Relaxed structures from a DFT study of these cases:
- an O vacancy with added S near the interface of amorphous HfO2 on amorphous In3GaZn2O8
- an O vacancy near the interface of amorphous HfO2 on amorphous In3GaZn2O8

They can include metastable forms and reference structures, such as a clean host or a free molecule. Learned potentials proposed many of the starting structures, and made any amorphous part.

A periodic cell (Ga10Hf40In30O159SZn20, charge +5, net moment 1 μB), relaxed in HSE06:
260
Lattice="11 0 0 0 11 0 0 0 26.6804" pbc="T T T"
O 7.912 1.014 0.014
O 6.083 8.444 0.021
O 4.346 5.849 0.349
In 1.719 9.318 0.292
O 5.088 0.094 0.567
O 3.462 8.332 0.733
Ga 0.807 4.136 0.784
O 10.488 5.454 0.903
In 9.637 1.845 0.981
Zn 5.037 1.981 1.103
O 0.383 7.853 1.164
O 7.015 5.326 1.446
Zn 6.88 7.342 1.47
O 7.479 9.728 1.486
O 8.829 7.407 1.605
In 9.721 9.38 1.819
O 0.584 2.64 1.926
O 0.719 10.265 1.937
In 1.887 0.996 1.999
O 1.924 5.11 1.999
In 4.799 9.553 1.972
In 3.656 6.554 2.141
Zn 7.147 0.518 2.23
In 8.9 5.275 2.328
O 3.553 2.198 2.415
Ga 0.736 6.514 2.433
O 9.141 0.35 2.457
Zn 5.958 4.177 2.533
O 6.39 2.321 2.57
O 9.145 3.193 2.733
O 5.373 7.666 2.778
O 3.121 10.457 2.959
Zn 3.005 3.841 3.259
O 2.126 7.397 3.297
O 4.577 5.065 3.476
O 5.808 10.717 3.511
O 10.498 5.954 3.653
In 1.564 9.295 3.745
Zn 4.285 0.911 3.796
O 10.3 9.116 3.91
Zn 7.807 2.388 3.966
In 10.974 3.376 3.962
O 7.894 5.623 4.197
O 0.643 1.278 4.269
In 9.951 0.105 4.578
In 9.243 7.39 4.64
In 5.779 6.606 4.659
O 1.836 3.859 4.775
O 7.293 8.097 4.873
O 8.036 0.661 4.983
In 6.653 9.945 5.301
O 3.528 1.364 5.451
O 7.101 3.039 5.646
O 9.779 3.644 5.608
O 3.861 6.87 5.718
Ga 8.086 4.636 5.795
O 1.871 9.222 5.79
In 2.615 5.222 6.125
In 1.576 1.356 6.19
O 6.306 5.447 6.278
O 4.74 9.711 6.303
O 9.899 7.989 6.505
Ga 3.394 8.447 6.487
O 10.761 0.079 6.558
Zn 5.472 3.501 6.551
Ga 4.269 0.423 6.853
In 7.601 1.413 7.018
Zn 0.323 9.203 6.957
O 3.812 4.003 7.234
O 0.936 5.551 7.235
O 7.412 10.347 7.208
O 8.808 5.344 7.383
O 5.552 1.552 7.456
In 10.555 3.978 7.6
O 2.727 0.413 7.842
Ga 9.104 7.095 7.838
O 0.893 2.329 7.945
O 9.121 2.283 8.065
Zn 6.572 5.934 8.095
O 2.883 8.098 8.299
In 10.399 0.612 8.552
O 6.495 3.988 8.637
Zn 1.255 6.659 8.726
O 7.52 7.542 8.666
O 0.532 9.661 8.925
In 6.974 9.581 9.043
In 4.509 4.255 9.186
O 10.332 7.085 9.231
Zn 2.166 2.064 9.407
In 2.66 9.991 9.363
Zn 5.403 1.207 9.492
O 4.891 10.282 9.512
O 2.808 5.312 9.634
O 7.281 1.241 9.721
In 8.118 3.314 9.713
O 10.173 4.251 9.739
O 8.992 10.045 9.692
O 5.368 6.238 9.767
O 4.057 2.454 10.054
In 3.626 7.21 10.109
Ga 10.305 8.79 10.161
O 10.476 1.141 10.524
Ga 9.781 5.868 10.711
O 1.431 7.107 10.733
O 2.297 0.471 10.756
O 8.016 5.192 11.032
O 6.52 8.934 11.048
In 6.921 6.937 11.059
In 8.516 0.573 11.211
O 1.763 3.006 11.29
O 9.089 7.582 11.325
O 3.384 8.88 11.321
In 1.769 5.045 11.403
Ga 5 9.875 11.505
O 8.609 2.679 11.724
In 10.695 2.91 11.712
Zn 0.722 0.205 11.821
O 0.044 9.386 11.855
In 3.527 1.753 12.01
O 5.307 0.6 12.109
O 10.776 5.097 12.158
In 1.635 8.06 12.581
Zn 8.145 4.271 12.769
O 5.738 6.435 12.814
O 4.812 3.635 12.882
O 2.742 6.065 12.924
O 8.237 10.563 12.971
In 9.39 8.662 13.079
O 10.833 1.307 13.169
Ga 4.352 5.428 13.427
O 5.17 9.602 13.553
O 2.666 0.944 13.717
S 6.19 3.479 13.706
O 10.956 7.366 13.73
O 6.54 2.019 13.826
O 1.118 3.764 14.048
Hf 6.53 0.038 14.056
Zn 5.978 7.882 14.057
Hf 0.053 5.455 14.346
O 7.877 8.109 14.297
O 9.145 4.638 14.358
O 2.501 8.479 14.419
Zn 3.403 10.238 14.375
Zn 9.68 0.648 14.732
Hf 1.101 1.917 14.751
O 4.308 5.384 15.286
O 0.36 10.84 15.426
O 8.016 0.225 15.5
Zn 8.409 6.863 15.569
O 10.233 2.39 15.652
Hf 3.138 7.136 15.719
O 4.991 7.976 15.756
O 1.51 5.912 15.858
O 4.667 2.45 16.015
O 5.644 10.815 16.063
O 10.02 5.952 16.193
Hf 5.67 4.087 16.259
O 7.109 5.545 16.257
O 2.94 10.473 16.289
O 7.378 2.844 16.415
Hf 9.127 3.914 16.374
O 2.143 2.118 16.476
Hf 1.121 9.82 16.901
Hf 4.094 0.928 17.052
O 7.602 7.922 17.175
Hf 5.806 9.025 17.229
Hf 7.74 0.996 17.336
O 2.388 7.935 17.409
O 10.695 8.282 17.463
O 10.951 4.133 17.627
Hf 0.509 6.369 17.627
O 9.49 10.737 17.768
Hf 1.769 3.313 17.979
O 8.512 4.734 18.212
O 5.592 4.521 18.272
Hf 7.054 6.136 18.25
O 5.896 1.327 18.394
O 9.134 2.118 18.36
O 5.273 7.485 18.478
Hf 8.985 8.881 18.452
O 4.442 10.049 18.503
O 7.178 10.107 18.515
O 1.233 10.823 18.6
O 3.382 2.132 18.73
O 2.054 5.214 18.699
O 0.814 2.207 19.286
Hf 10.367 0.649 19.392
Hf 9.886 3.765 19.497
O 10.62 6.002 19.518
O 8.236 7.241 19.547
Hf 3.585 8.263 19.505
Hf 5.222 2.975 19.61
O 1.525 7.859 19.905
O 9.964 9.564 20.103
Hf 5.869 10.763 20.07
Hf 2.437 0.844 20.202
O 6.861 2.719 20.554
O 3.635 6.593 20.629
O 8.564 4.675 20.704
Hf 1.48 5.882 20.656
O 4.526 1.17 20.762
O 9.732 2.069 20.812
O 2.7 9.894 20.82
O 5.016 9.124 20.925
O 0.594 0.317 21.108
O 0.35 4.136 21.078
O 4.358 3.849 21.189
Hf 9.276 6.455 21.177
Hf 0.691 9.191 21.295
O 7.325 10.738 21.372
O 2.282 2.101 21.779
O 0.085 7.087 21.933
Hf 7.521 3.667 22.145
Hf 0.262 2.293 22.16
O 8.059 7.724 22.158
Hf 4.346 5.654 22.316
O 6.376 5.36 22.413
O 2.228 5.741 22.543
Hf 4.143 2.288 22.744
Hf 3.877 9.285 22.682
Hf 8.198 9.641 22.704
O 1.956 8.686 22.895
O 10.203 9.497 22.863
O 8.81 5.381 23.085
O 4.188 0.184 23.167
O 6.201 2.492 23.296
O 4.763 7.503 23.29
O 8.92 2.703 23.366
O 4.021 4.17 23.678
O 0.571 0.788 23.776
Hf 7.264 6.688 23.833
O 0.437 3.37 23.878
Hf 1.336 6.964 23.856
O 7.224 8.751 24.291
O 8.598 10.996 24.311
O 3.211 1.955 24.623
Hf 9.721 4.305 24.634
Hf 7.523 1.808 24.73
Hf 10.512 10.333 24.745
O 6.133 0.301 24.945
O 10.938 6.001 24.93
O 3.791 9.321 24.894
O 5.769 5.947 25.039
O 2.837 6.425 25.055
Hf 4.132 0.241 25.327
Hf 1.162 1.983 25.314
O 0.591 8.586 25.284
O 8.022 3.597 25.544
O 8.434 6.331 25.479
Hf 3.812 4.42 25.647
Hf 4.491 7.492 25.641
Hf 7.305 9.995 26.035
O 10.571 3.171 26.238
O 9.292 9.222 26.239
O 10.85 0.631 26.26
O 2.135 3.608 26.314
Zn 6.701 4.743 26.325
O 5.253 3.248 26.376
Hf 10.025 7.186 26.377
O 2.385 0.374 26.544

A periodic cell (Ga10Hf40In30O159SZn20, charge +6), relaxed in HSE06:
260
Lattice="11 0 0 0 11 0 0 0 26.6804" pbc="T T T"
O 4.343 5.819 0.337
In 1.744 9.306 0.331
O 5.125 0.027 0.537
O 3.504 8.327 0.746
Ga 0.807 4.142 0.794
O 10.468 5.427 0.875
In 9.625 1.867 1.008
Zn 5.092 1.911 1.113
O 0.451 7.796 1.131
O 7.02 5.352 1.435
Zn 6.921 7.447 1.457
O 7.455 9.708 1.494
O 8.879 7.403 1.569
In 9.626 9.45 1.837
O 0.59 2.645 1.927
O 1.934 5.103 2.01
In 4.854 9.549 2.012
O 0.714 10.231 1.951
In 1.867 0.985 2.053
In 3.687 6.544 2.14
In 8.9 5.307 2.326
Zn 7.22 0.415 2.356
O 3.569 2.174 2.414
Ga 0.77 6.519 2.45
O 9.241 0.453 2.535
Zn 5.974 4.146 2.481
O 6.427 2.282 2.554
O 9.16 3.245 2.757
O 5.4 7.652 2.788
O 3.132 10.443 2.966
Zn 3.027 3.828 3.255
O 2.163 7.384 3.322
O 4.611 5.043 3.467
O 5.798 10.701 3.601
O 10.521 5.956 3.658
Zn 4.287 0.909 3.806
In 1.573 9.276 3.757
Zn 7.827 2.383 3.946
O 10.296 9.12 3.919
In 10.984 3.411 3.963
O 7.928 5.65 4.219
O 0.699 1.301 4.272
In 9.99 0.137 4.567
In 5.809 6.587 4.654
In 9.266 7.401 4.665
O 1.857 3.861 4.787
O 7.309 8.085 4.948
O 8.057 0.654 5.003
In 6.673 9.934 5.359
O 3.556 1.376 5.476
O 7.11 3.048 5.627
O 9.801 3.636 5.639
Ga 8.113 4.635 5.795
O 3.886 6.853 5.754
O 1.905 9.213 5.813
In 2.619 5.221 6.14
In 1.597 1.391 6.188
O 6.323 5.426 6.288
O 4.766 9.7 6.395
Zn 5.466 3.508 6.515
O 9.956 7.97 6.535
Ga 3.419 8.429 6.519
O 10.791 0.096 6.564
Ga 4.292 0.43 6.868
In 7.634 1.445 6.984
Zn 0.348 9.223 6.96
O 3.819 3.994 7.258
O 0.981 5.511 7.333
O 7.447 10.38 7.256
O 8.827 5.344 7.403
O 5.585 1.564 7.466
In 10.543 3.971 7.64
O 2.756 0.446 7.878
Ga 9.179 7.078 7.874
O 0.887 2.329 7.959
O 9.106 2.282 8.12
Zn 6.632 5.938 8.084
O 2.908 8.079 8.357
In 10.4 0.621 8.555
O 6.535 4.004 8.705
O 7.598 7.538 8.715
Zn 1.336 6.654 8.791
O 0.534 9.668 8.95
In 7.002 9.569 9.057
In 4.548 4.268 9.187
Zn 2.221 2.058 9.34
O 10.4 7.064 9.29
In 2.675 9.981 9.362
Zn 5.431 1.232 9.464
O 4.92 10.304 9.555
O 5.423 6.29 9.704
O 8.996 10.053 9.738
In 8.107 3.295 9.819
O 10.126 4.233 9.812
O 2.899 5.318 9.776
O 7.276 1.289 9.869
O 4.065 2.451 10.058
In 3.709 7.236 10.202
Ga 10.303 8.789 10.176
O 10.443 1.16 10.538
O 2.258 0.468 10.734
Ga 9.796 5.862 10.765
O 1.523 7.092 10.835
In 6.929 6.946 11.044
O 6.568 8.963 11.088
O 8.014 5.197 11.177
In 8.538 0.546 11.273
O 1.756 3.015 11.324
O 9.097 7.577 11.34
O 3.407 8.938 11.366
In 1.822 5.049 11.51
Ga 5.04 9.909 11.503
In 10.706 2.906 11.729
Zn 0.683 0.176 11.777
O 8.619 2.681 11.904
O 0.016 9.367 11.885
In 3.441 1.72 11.971
O 5.332 0.639 12.173
O 10.807 5.107 12.224
O 5.384 6.639 12.619
In 1.627 8.098 12.631
O 4.472 3.609 12.95
Zn 8.373 4.364 12.9
S 5.969 3.154 13.121
In 9.367 8.593 13.124
O 8.238 10.562 13.073
O 10.85 1.257 13.175
O 2.562 5.992 13.26
Ga 4.32 5.46 13.497
O 5.221 9.621 13.595
O 2.705 0.912 13.737
O 10.977 7.401 13.825
O 6.52 4.329 13.947
Zn 5.971 7.865 14.027
Hf 6.466 0.103 14.072
O 5.926 2.097 14.193
O 1.116 3.686 14.164
O 7.875 7.796 14.26
Hf 0.233 5.486 14.423
O 2.528 8.498 14.445
Zn 3.441 10.229 14.406
O 9.346 4.602 14.48
Zn 9.644 0.529 14.696
Hf 1.121 1.809 14.738
O 4.504 5.507 15.345
O 0.331 10.769 15.419
O 7.953 0.248 15.543
O 10.237 2.248 15.668
Zn 8.503 6.852 15.742
Hf 3.176 7.149 15.722
O 5.001 8.058 15.776
O 1.634 5.833 16.005
O 5.556 10.952 16.047
Hf 5.88 4.187 16.268
O 10.152 5.975 16.279
O 2.942 10.497 16.306
O 7.465 2.87 16.38
Hf 9.305 3.79 16.353
O 2.147 2.048 16.492
O 4.61 2.803 16.523
O 7.548 5.431 16.804
Hf 1.143 9.841 16.922
Hf 4.039 1 17.116
O 7.511 8.013 17.195
Hf 5.748 9.194 17.209
Hf 7.733 1.068 17.381
O 2.362 7.967 17.401
O 10.666 8.35 17.492
O 10.918 4.127 17.689
Hf 0.587 6.471 17.704
O 9.438 10.852 17.816
Hf 1.807 3.345 17.938
O 9.107 2.317 18.342
O 5.679 4.65 18.338
O 5.882 1.359 18.409
Hf 6.845 6.407 18.45
O 5.231 7.606 18.488
Hf 8.961 8.967 18.459
O 4.396 10.154 18.504
O 7.144 10.169 18.523
O 1.201 10.885 18.606
O 3.322 2.159 18.798
O 2.061 5.199 18.767
O 0.81 2.285 19.296
Hf 10.377 0.694 19.421
O 10.608 5.957 19.497
O 8.252 7.293 19.547
Hf 5.189 3.044 19.569
Hf 10.084 3.763 19.622
Hf 3.522 8.358 19.558
O 1.476 7.863 19.856
O 9.944 9.622 20.094
Hf 5.868 10.85 20.121
Hf 2.416 0.895 20.269
O 8.446 4.7 20.354
O 6.808 2.665 20.516
Hf 1.504 5.918 20.702
O 3.628 6.683 20.653
O 4.486 1.21 20.785
O 9.726 2.106 20.834
O 2.655 9.91 20.812
O 4.997 9.188 20.91
O 0.56 0.335 21.13
O 4.33 3.888 21.155
O 0.312 4.177 21.191
Hf 9.275 6.401 21.194
Hf 0.658 9.2 21.326
O 7.334 10.746 21.389
O 2.245 2.122 21.842
O 0.077 7.087 21.89
Hf 7.56 3.628 22.063
O 8.096 7.702 22.132
Hf 0.211 2.252 22.305
O 6.41 5.343 22.328
Hf 4.374 5.653 22.336
O 2.247 5.752 22.548
Hf 3.885 9.274 22.713
Hf 8.218 9.63 22.717
Hf 4.156 2.295 22.755
O 8.847 5.294 22.93
O 1.965 8.665 22.865
O 10.231 9.481 22.872
O 4.178 0.183 23.162
O 6.25 2.507 23.222
O 8.997 2.687 23.32
O 4.816 7.504 23.265
O 4.048 4.164 23.667
O 0.573 0.786 23.809
Hf 7.26 6.683 23.821
O 0.487 3.378 23.93
Hf 1.36 6.963 23.904
O 7.266 8.732 24.267
O 8.631 10.998 24.27
O 3.248 1.965 24.643
Hf 9.727 4.315 24.646
Hf 7.557 1.777 24.709
Hf 10.502 10.318 24.797
O 6.143 0.305 24.933
O 10.955 5.993 24.923
O 3.787 9.299 24.875
O 5.769 5.898 24.99
O 2.843 6.383 25.041
Hf 4.143 0.223 25.332
O 0.612 8.582 25.289
Hf 1.184 1.963 25.376
O 8.496 6.273 25.369
O 7.999 3.611 25.458
Hf 3.825 4.379 25.654
Hf 4.509 7.469 25.655
Hf 7.273 9.984 26.124
O 10.554 3.151 26.23
O 9.285 9.212 26.232
O 10.871 0.607 26.29
O 2.137 3.597 26.335
Zn 6.706 4.734 26.327
O 5.261 3.23 26.412
Hf 10.046 7.191 26.399
O 2.404 0.369 26.551
O 7.96 1.04 26.636
O 6.089 8.338 26.57

A periodic cell (Ga10Hf40In30O159SZn20, charge +6), relaxed in HSE06:
260
Lattice="11 0 0 0 11 0 0 0 26.6804" pbc="T T T"
O 4.431 5.796 0.346
In 1.812 9.283 0.316
O 5.154 0.029 0.557
Ga 0.873 4.125 0.773
O 3.566 8.305 0.752
O 10.541 5.413 0.889
In 9.683 1.858 0.978
Zn 5.089 1.909 1.082
O 0.524 7.772 1.129
O 7.061 5.346 1.436
Zn 6.993 7.451 1.455
O 7.524 9.665 1.469
O 8.953 7.382 1.618
In 9.687 9.455 1.802
O 0.622 2.661 1.925
O 0.775 10.209 1.942
In 1.895 0.975 2.041
O 1.997 5.073 2.021
In 4.905 9.534 2.003
In 3.736 6.536 2.12
Zn 7.253 0.434 2.194
In 8.939 5.283 2.3
O 3.581 2.178 2.389
Zn 5.976 4.147 2.44
Ga 0.824 6.49 2.433
O 9.275 0.454 2.506
O 6.402 2.272 2.57
O 9.166 3.229 2.765
O 5.454 7.64 2.784
O 3.194 10.441 2.971
Zn 3.059 3.816 3.255
O 2.21 7.344 3.344
O 4.633 5.037 3.48
O 5.893 10.696 3.564
Zn 4.404 0.93 3.724
O 10.601 5.884 3.652
In 1.643 9.255 3.74
Zn 7.813 2.343 3.926
In 10.994 3.48 3.915
O 10.355 9.133 3.884
O 0.741 1.33 4.171
O 8.01 5.672 4.213
In 10.047 0.161 4.502
In 5.857 6.609 4.625
In 9.31 7.415 4.569
O 1.895 3.778 4.85
O 8.13 0.673 5.02
O 7.357 8.092 4.964
In 6.757 9.961 5.333
O 3.669 1.418 5.399
O 7.204 3.054 5.644
O 9.914 3.738 5.671
Ga 8.194 4.646 5.779
O 3.957 6.887 5.777
O 1.942 9.214 5.806
In 1.698 1.624 5.994
In 2.669 5.284 6.074
O 6.366 5.409 6.221
O 9.99 8.043 6.425
O 4.837 9.696 6.41
O 10.858 0.23 6.495
Zn 5.52 3.498 6.55
Ga 3.447 8.452 6.552
Ga 4.326 0.424 6.786
Zn 0.343 9.333 6.889
In 7.71 1.477 6.998
O 3.797 4 7.231
O 1.104 5.666 7.339
O 7.529 10.421 7.253
O 5.61 1.548 7.426
O 8.858 5.412 7.444
In 10.679 4.161 7.63
O 2.765 0.47 7.77
O 0.994 2.469 7.844
Ga 9.196 7.206 7.777
Zn 6.698 5.956 7.975
O 9.176 2.475 8.155
In 10.615 0.872 8.445
O 2.957 8.16 8.391
O 6.437 3.938 8.526
O 7.582 7.678 8.576
Zn 1.472 6.838 8.812
O 0.433 9.838 8.914
Zn 2.459 2.017 9.022
In 6.848 9.727 9.023
In 4.502 4.461 9.112
O 10.412 7.278 9.157
In 2.616 10.016 9.326
Zn 5.363 1.406 9.427
O 4.845 10.486 9.568
In 7.963 3.312 9.696
O 5.609 6.202 9.65
O 7.224 1.26 9.762
O 3.008 5.687 9.88
O 3.988 2.675 10.037
O 10.963 4.442 9.954
O 8.701 9.947 10.046
Ga 10.24 8.931 10.15
O 10.415 1.165 10.454
In 4.158 7.33 10.548
O 2.228 0.666 10.584
In 7.281 7.035 10.649
O 8.334 5.239 10.656
Ga 10.153 6.038 10.747
O 6.038 8.664 10.881
O 0.952 6.892 11.02
In 8.487 0.637 11.27
In 1.725 4.963 11.264
O 9.166 7.602 11.341
O 3.151 9.009 11.265
Ga 4.833 10.01 11.488
In 10.682 2.932 11.595
Zn 0.726 0.244 11.726
O 8.573 2.768 11.665
O 10.965 9.472 11.876
In 3.429 1.829 11.959
O 1.756 3.094 12.039
O 5.188 0.726 12.116
O 10.386 4.964 12.505
O 4.738 6.643 12.534
Zn 8.452 4.524 12.566
In 1.444 8.101 12.631
O 10.704 1.368 13.065
O 4.641 3.624 13.075
In 9.237 8.621 13.142
O 8.156 10.643 13.159
O 2.088 5.635 13.282
O 5.094 9.651 13.411
O 6.801 4.625 13.527
Ga 3.888 5.376 13.506
O 2.47 0.799 13.559
O 6.598 2.23 13.646
Zn 5.716 7.843 13.774
O 10.804 7.48 13.895
O 7.61 7.644 13.877
S 5.925 3.504 13.981
Hf 6.157 0.192 14.098
O 2.61 8.408 14.267
Zn 9.428 0.508 14.35
Hf 0.235 5.536 14.413
Zn 3.296 10.25 14.47
Hf 1.022 1.646 14.644
O 0.257 3.515 14.917
O 9.348 5.289 15.181
O 0.147 10.878 15.179
O 4.7 0.782 15.318
O 4.187 5.54 15.307
Zn 8.004 6.673 15.46
O 9.093 1.726 15.725
O 5.06 8.242 15.71
Hf 3.264 7.296 15.785
O 7.024 10.637 15.9
O 1.38 6.234 16.031
Hf 9.392 3.64 16.371
O 2.716 10.174 16.414
O 1.841 1.605 16.54
O 7.152 2.986 16.512
O 6.624 5.84 16.521
Hf 5.546 4.184 16.56
O 3.877 3.169 16.981
Hf 0.768 10.204 16.971
Hf 3.869 0.788 17.133
O 7.909 7.937 17.103
Hf 7.773 1.104 17.245
Hf 6.128 9.005 17.213
O 0.068 3.961 17.505
O 10.937 8.378 17.504
O 2.886 7.592 17.705
O 9.782 10.773 17.701
Hf 1.933 3.219 17.901
O 8.744 4.832 17.897
Hf 1.023 6.665 18.014
O 5.82 1.32 18.196
O 4.634 10.063 18.303
O 9.148 2.173 18.364
Hf 7.242 6.064 18.449
Hf 9.121 8.898 18.477
O 5.808 4.544 18.585
O 5.63 7.592 18.584
O 7.411 10.197 18.571
O 1.232 10.891 18.778
O 3.257 1.879 18.873
O 2.136 5.03 18.869
O 0.771 2.314 19.352
Hf 10.039 3.825 19.42
Hf 10.379 0.721 19.509
O 10.742 5.939 19.486
Hf 3.822 8.217 19.52
Hf 5.146 2.886 19.58
O 8.472 7.3 19.574
O 1.59 7.714 19.833
O 10.046 9.607 20.132
Hf 6.026 10.86 20.091
Hf 2.425 0.794 20.386
O 8.433 4.707 20.418
O 6.806 2.425 20.475
O 3.78 6.609 20.678
O 4.539 1.104 20.809
Hf 1.578 5.764 20.796
O 2.734 9.8 20.806
O 9.659 2.196 20.852
O 5.133 9.229 20.893
O 0.552 0.335 21.227
O 4.375 3.793 21.178
O 0.234 4.222 21.202
Hf 9.393 6.331 21.208
Hf 0.739 9.127 21.318
O 7.441 10.71 21.415
O 2.284 2.128 21.893
O 0.199 7.049 21.916
Hf 7.685 3.457 21.966
O 8.192 7.621 22.15
Hf 0.222 2.296 22.271
Hf 4.514 5.581 22.335
O 6.512 5.206 22.354
O 2.362 5.696 22.606
Hf 3.967 9.231 22.679
Hf 8.302 9.552 22.716
Hf 4.215 2.249 22.765
O 2.043 8.636 22.883
O 10.314 9.422 22.886
O 8.932 5.238 22.969
O 4.203 0.135 23.172
O 6.335 2.425 23.203
O 9.063 2.615 23.347
O 4.898 7.458 23.253
O 4.144 4.112 23.685
O 0.605 0.784 23.815
Hf 7.359 6.582 23.803
O 0.539 3.375 23.927
Hf 1.446 6.942 23.917
O 7.354 8.652 24.275
O 8.68 10.93 24.297
Hf 7.608 1.738 24.706
O 3.315 1.927 24.663
Hf 9.779 4.292 24.651
Hf 10.579 10.302 24.781
O 6.196 0.249 24.941
O 0.025 5.977 24.932
O 3.855 9.248 24.867
O 5.838 5.861 24.983
O 2.909 6.354 25.083
Hf 4.194 0.173 25.328
O 0.683 8.559 25.294
Hf 1.243 1.944 25.353
O 8.563 6.207 25.409
O 8.072 3.548 25.496
Hf 4.592 7.436 25.631
Hf 3.892 4.364 25.654
Hf 7.355 9.921 26.081
O 10.628 3.136 26.232
O 9.367 9.17 26.239
O 10.924 0.592 26.296
O 2.207 3.576 26.332
Zn 6.785 4.712 26.32
O 5.335 3.227 26.419
Hf 10.123 7.164 26.392
O 2.454 0.333 26.545
O 6.143 8.32 26.573
O 7.992 0.996 26.667
